crystal	symmetry	case	method	remark	ideal shear strength (ISS) taken as the first peak in true stress [GPa]
GaSb (gallium antimonide)	F4̄3m, no. 216	pure shear stress on the (111) plane in the [11̄0] direction	RPBE	the same calculation in r2SCAN missed its lab check	3.94
RuSi (ruthenium silicide)	Pm3̄m, no. 221	pure shear stress on the (112) plane in the [111̄] direction	GGA-PBEsol	the same calculation in r2SCAN missed its lab check; in r2SCAN an instability sets in before the peak	19.7